Computed values

tetragonal Y5BeS4(310) surface (I4/m) by r2SCAN -> surface energy σ 0.80 J m⁻²